Calculated properties

r2SCAN + T-matrix and Boltzmann transport predicts that the point defect Mn$_{\mathrm{In}}$ in ZnInGaO$_4$ (R3m) (orientationally averaged, ordered configuration, +1 charge state with 3 unpaired electrons, without scattering by free carriers) (remark: this method missed its lab check on dopants that give free carriers; the defect's scattering is probably a little low; leaves out scattering by the defect's spin or reorientation; the change in the bonds probably reaches beyond the atoms calculated; the real, disordered material conducts heat much less well) has a phonon thermal conductivity at room temperature and a defect density of 1 × 10¹⁷ cm⁻³ of 24.0 W m⁻¹ K⁻¹, a lattice thermal conductivity κ$_L$ (300 K, 1e18 defects/cm³) of 23.9 W m⁻¹ K⁻¹, a lattice thermal conductivity at room temperature for a defect concentration of 1 × 10¹⁹ cm⁻³ of 23.7 W m⁻¹ K⁻¹, a k$_{ph}$ (300 K, defect conc. 1e20 cm⁻³) of 21.5 W m⁻¹ K⁻¹ and a lattice part of the thermal conductivity at room temperature with 1 × 10²¹ defects per cm³ of 14.6 W m⁻¹ K⁻¹.
r2SCAN with semicore states predicts that the 60 Ga atoms in In-Ga-O in the amorphous phase (In:Ga at. ratio 1:5) (undefected host, quenched structure no. 4) (remark: such values missed their lab check; a learned potential made the glass) has an absolute gallium-71 quadrupolar coupling C_Q averaged over all gallium atoms of 20.2 MHz, a magnitude of the ⁷¹Ga quadrupole coupling constant C_Q averaged over the 36 atoms with 4 O nearest neighbors of 20.8 MHz and a magnitude of the ⁷¹Ga quadrupole coupling constant C_Q averaged over the 23 atoms with 5 O nearest neighbors of 19.8 MHz.
HSE gives O_i near the SiO$_2$/Si(001) interface at a biaxial strain of ε = +1.5% (5.1 Å into amorphous SiO$_2$ from interface 2, bonded to 1 O + 1 Si at charge 0 and to 2 Si at charge -2) (remark: one site in one model; the defect moves or rebonds away from this site; its depth differs with its charge; this method missed its lab check) an ε(0/-1) − E$_{VBM}$, Si of 0.16 eV, a separation of the Si conduction-band bottom from the 0/-1 charge-state transition level, E$_{CBM}$ − ε of 0.72 eV, an E(0/-1) − E$_V$, with E$_V$ of amorphous SiO$_2$ of 4.10 eV and an E$_C$ − E$_t$ (0/-1, a-SiO$_2$) of 3.37 eV.
HSE06 on r2SCAN geometries gives an O atom (bonded to 1 In and 3 Zn; 3.60 Å from the defect) at interstitial H (charge -1; as a hydroxyl; nearest metals Zn at 2.3 Å, Zn at 2.4 Å, Zn at 2.5 Å, In at 2.5 Å and Zn at 2.8 Å) in amorphous In-Ga-Zn oxide (In:Ga:Zn = 5:1:6) (remark: such values missed their lab check; a learned potential made the glass; it may ionize in a larger cell; metals trap two of the electrons, and in HSE06 such forms are almost never as stable as charge +1) a nuclear quadrupole coupling constant C_Q of ¹⁷O of 1.87 MHz.
LAK on r2SCAN geometries gives the F-43m phase of SiGe with S-for-Si substitution at 6.25% of the Si positions (doping level 1.5×10²¹ cm⁻³) (ordered alloy, neutral dopants in a periodic supercell, undoped r2SCAN lattice parameters, -43m site symmetry, without SOC) (remark: not checked against measurements; another form is close in energy, and other methods may prefer it; its carriers are neither clearly free nor bound; the conduction band edge is ill-defined) a conduction band edge shift ΔE$_c$ on doping (lowest split level) of -0.379 eV, a Bloch spectral weight of the lowest-lying level of the split CB edge of 50 %, a ΔE$_C$ on doping, 2nd-lowest sublevel of the split edge of 0.152 eV and a spectral weight of the second-lowest CBM-derived level of 42 %.
r²SCAN predicts that an O atom (bonded to 2 In and 1 Ga; to 1 In, 1 Ga and 1 Zn without the defect; 2.42 Å from the defect) at an O vacancy (charge +2; the missing O was bonded to 3 In; nearest metals In at 2.2 Å, In at 2.4 Å, In at 2.7 Å, Ga at 2.8 Å and Zn at 3.3 Å) in amorphous In-Ga-Zn oxide (In:Ga:Zn = 2:3:1) (remark: not checked against measurements; a learned potential made the glass; without the cell's charged background, about 0.2 eV higher per unit of positive charge; with the core hole its sign may differ) has an O 1s BE shift (initial state only) vs. mean O BE of the defect-free film of -0.01 eV and an O 1s binding energy shift in the initial-state approximation, relative to the same atom without the defect of 0.13 eV.
RPBE predicts that a sodium adatom on palladium (100) (remark: the same calculation in r2SCAN+rVV10 missed its lab check on barriers; the slab's magnetism may be an artefact) has an activation energy for adatom hopping along the easiest direction of 0.147 eV.
DD-r2SCAN gives the point defect Ti$_{\mathrm{Al}}$ in wurtzite AlN (N↑ − N↓ equivalent to 1 μB at q = 0 and 2 μB at q = -1) (remark: such values missed their lab check) a vertical optical emission energy, conduction band to defect, charge 0 before capture of 0.48 eV, a vertical optical transition energy for electron ionization at q = -1 of 2.16 eV, a classical (Franck-Condon) emission energy for radiative hole capture at charge -1 of 4.49 eV and a vertical photoionization energy for hole emission from charge state 0 of 6.17 eV.
GGA-PBEsol gives a niobium adatom on iridium (111) (remark: the same calculation in r2SCAN+rVV10 missed its lab check on metal adatoms) an adsorption energy relative to the free atom (negative = bound) of -7.789 eV.
B3LYP-D4/C-PCM predicts that the GeH$_2$(SiH$_3$)-SiH$_3$ cluster model of SiGe at the first transition state of germanium–silicon bond scission by OH⁻ in water (2 further explicit waters, etchant at 1 mol/L, direct path with no adduct; at this point: Ge-O forms and Ge-Si breaks) has a Ge–Si(leaving group) distance of 2.896 Å, a magnitude of the imaginary frequency ν‡ of 69 cm-1, an interatomic distance r(Ge-O) for the developing bond of 1.974 Å and a ∠(forming bond, bond to LG) of 175 °.
PBEsol + Landauer transport gives the Mn impurity in a Σ13 [001](510) symmetric tilt boundary of BCC Mo (substitutional at Mo site, 1.32 solute atoms/nm²) (remark: the same calculation in r2SCAN missed its lab check on pure metals' clean boundaries; the functionals differ widely on the added resistance; what a magnetic solute adds depends strongly on the functional; the functionals differ on the solute's moment; may not be converged) a spin-up channel area-specific resistance of 1.14 fΩ m² and a RA_↓ of 1.14 fΩ m².
LDA on r2SCAN+rVV10 geometries gives an unsupported 6-cation-layer ZrO$_2$ (101) slab cleaved from the tetragonal P42/nmc phase (Miller indices referred to the 3.6 × 3.6 × 5.2 Å cell, unpassivated, 1 Sn_Zr per 45 Å² surface cell, dopants in the middle layers) (remark: not checked against measurements) a solution energy (taking up rutile SnO2 and giving off monoclinic ZrO2) of 0.359 eV per Sn and a vacuum-level step change abs(ΔE$_{vac}$(doped) − ΔE$_{vac}$(undoped)) of 0.02 eV.
r2SCAN-D4/SMD//B3LYP-D4 with 12 explicit outer waters gives the complexation reaction [HfF$_4$(H$_2$O)$_4$] + F⁻ → [HfF$_5$(H$_2$O)$_2$]⁻ + 2 H$_2$O in water (remark: the same calculation in ωB97M-V/SMD missed its lab check; the method's mean absolute error on like measurements is 2.9 log units) a base-10 logarithm of the binding constant K at 25 °C of 5.1.
PBEsol on HSE06 geometries gives the Ge$_{\mathrm{Zr}}$–Ge$_{\mathrm{Zr}}$ center in monoclinic ZrO$_2$ (P2$_1$/c) (charge +1, spin 1/2, about Ci symmetry, nucleus: Zr with 7 O at 2.02 to 2.72 Å, 2.72 Å from the atom with the most spin, mean of 2 alike) (remark: the isotropic part is numerically unsure by about 3 MHz; the isotropic part lacks core polarization) an isotropic component of the ⁹¹Zr hyperfine tensor of 0.98 MHz.
B3LYP-D4/C-PCM predicts that the second transition state in the aqueous cleavage of the Si-N bond of Si(CH2SiH3)(OH)2-NHSiH3 (a cluster model of SiCN) by HF with H3PO4 (3 further explicit waters, etchant at 1 mol/L, its parts already together, associative path; at this point: Si-N breaks) has a Si–N(leaving group) distance of 2.869 Å and a magnitude of the imaginary frequency ν‡ of 59 cm-1.
r²SCAN gives near-interface O_C–H complex in the SiO$_2$/4H-SiC(11$\bar{2}$0) system (depth 2.5 Å in 4H-SiC, interface 1) (remark: one site in one model; includes a wider rearrangement of the stack; not checked against measurements) a binding energy E$_b$ referenced to an isolated H atom, positive for a bound state, with the defect charge unchanged at +2 of 3.22 eV.
harmonic transition-state theory on rev-vdW-DF2 predicts that the reaction OH* → H* + O* on Si/Ti-terminated C54-TiSi2(131) (axes a < b < c) (remark: this method missed its lab check on barriers; the surface itself rearranges) has a log10 k$_f$(200 °C) in s⁻¹ of 3.8, a log10 k$_f$(300 °C) in s⁻¹ of 5.1, a log10 k$_f$(400 °C) in s⁻¹ of 6.1 and a log10 k$_b$ (s⁻¹ per site, unit coverages) at 300 °C of 0.4.
harmonic transition-state theory on r2SCAN+rVV10//rev-vdW-DF2 predicts that the reaction Zr(cyclo[C(CH3)CHCCHCH])(CH3O)(MeCp)(CH3)* → Zr(CH3O)(MeCp)(CH3)* + cyclo[C(CH3)CHCCHCH]* on Al-terminated D023-ZrAl3(110) (remark: the same calculation in rev-vdW-DF2 missed its lab check on barriers) has a log10 k$_f$(200 °C) in s⁻¹ of 9.7, a log10 k$_f$(300 °C) in s⁻¹ of 10.5, a log10 k$_f$(400 °C) in s⁻¹ of 11.0 and a log10 k$_b$ (s⁻¹ per site, unit coverages) at 300 °C of 8.7.
HSE06 on r2SCAN geometries gives a Ga atom (bonded to 4 O; 3.76 Å from the defect) at an O vacancy with one H 2.0 Å away (charge -1; as H on metal; the missing O was bonded to 3 In and 1 Ga; the metals nearest to the vacant site are Ga at 1.8 Å, In at 1.8 Å, In at 2.2 Å, In at 2.4 Å and Ga at 3.8 Å) in amorphous In-Ga-Zn oxide (In:Ga:Zn = 3:2:1) (remark: such values missed their lab check; a learned potential made the glass; it may ionize in a larger cell; metals trap two of the electrons, and in HSE06 such forms are almost never as stable as charge +1) a ⁷¹Ga quadrupolar coupling constant C_Q of -23.1 MHz.
r2SCAN+rVV10 predicts that the reaction Si-H + HCl → Si-Cl + H2 of one molecule with one Si-H bond in silicon-rich hydrogenated amorphous silicon nitride (SiN:H) with 13% H (modelled as Si52N56H16) (at one 1.48 Å bond picked as typical, with the attacked Si bonded to 1 H, 2 N and 1 Si, and the leaving H to 1 Si) (remark: not checked against measurements; the glass is a bond-switching model) has a pre-reactive complex energy relative to the separated reactants (free molecule and empty glass) of 0.45 eV.
HSE06-D3(BJ)//r2SCAN+rVV10 with a ωB97M-V cluster correction gives the reaction Si-N-H* + WF6 → Si-N-WF5* + HF (next cycle's ligand exchange; following N-H* + SiCl4 → N-SiCl3* + HCl and then N-SiCl3* + NH3 → N-SiCl2(NH2)* + HCl and then N-SiCl2(NH2)* + NH3 → N-SiCl(NH2)2* + HCl and then N-SiCl(NH2)2* + NH3 → N-Si(NH2)3* + HCl; the grafted Si is bonded to one NH of the surface) on β-Si$_3$N$_4$(0001) with respective NH$_2$ and NH surface densities of 6.0 and 6.0 nm⁻² (cell area 1.50 nm²) (remark: not checked against measurements) a reactant E$_{ad}$ (negative for exothermic adsorption) of -1.13 eV, an E$_{rxn}$ (non-interacting reactants to non-interacting products) of -0.05 eV, an energy of the adsorbed products relative to the separated reactants, prior to desorption of -0.45 eV and a desorption energy of the gas-phase product of 0.40 eV.
TASK on r2SCAN+rVV10 geometries predicts that 2H-MoTe$_2$ (P63/mmc) containing 1.6×10²¹ cm⁻³ substitutional O_Te defects (6.25% of Te sites) (ordered uncharged dopants in a bulk layered crystal, r2SCAN+rVV10-optimized lattice of the undoped material, spin-orbit effects ignored) (remark: not checked against measurements) has a CB velocity ratio (doped/undoped, corrected for zone folding, at the E$_F$ expected for 1 e⁻ per dopant) of 0.48, an unfolded conduction band (CB) weight at the Fermi level for an electron density equal to the dopant density of 66 %, a site-projected CB weight on O (at the filling level for 1 electron/dopant) of 1.6 % and a contribution of the replaced host atom to the conduction band before doping, at the Fermi level for one electron per dopant of 1.0 %.
HSE06-D3(BJ) on r2SCAN+rVV10 geometries predicts that one Si atom on unsupported monolayer graphene containing a six-atom ring vacancy with substitutional O at its 6 edge sites (remark: barely checked against measurements) has a BE at the most stable site (vs. gas-phase atom, positive if bound) of 2.78 eV.
DD-PBE0 on r2SCAN geometries predicts that an extra rhodium atom in organosilicate glass (SiCOH) with one methyl group per three Si (total charge +1, E$_F$ halfway between the band edges, sample mean over cells with the metal at each cell's lowest-energy site) (remark: not checked against measurements; the glass is a bond-switching model) has an incorporation energy relative to an isolated Rh atom of -1.75 eV.